Computed values

Crystal	Space group	Case	Method	Result
ordered MgSe0.25Te0.75	R3m	Bi_{Se}, 1 out of 4	HSE06	calculated widest gap near the Fermi level 1.174 eV; calculated gap between filled and empty levels 0.754 eV; net spin moment of the cell 1 μB; largest spin moment on one atom 0.330 μB
TlO4Br	Pnma	Cd_{Tl}, 1 out of 4	LDA	calculated widest gap near the Fermi level 0.928 eV; calculated gap between filled and empty levels 0.000 eV